Calculated properties

An O atom (bonded to 1 In and 3 Zn; to 1 In and 2 Zn without the defect; 2.60 Å from the defect) at interstitial H (charge -1; as a hydroxyl; nearest metals Ga at 2.5 Å, In at 2.7 Å, Zn at 3.0 Å, In at 3.4 Å and In at 3.5 Å) in a-InGaZnO<sub>4</sub> obtained at a quenching rate of 270 K ps⁻¹ was studied in r2SCAN (remark: such values missed their lab check; a learned potential made the glass; it may ionize in a larger cell; metals trap two of the electrons, and in HSE06 such forms are almost never as stable as charge +1), where its quadrupole coupling C_Q of ¹⁷O equals 3.52 MHz and its field-gradient asymmetry η equals 0.15.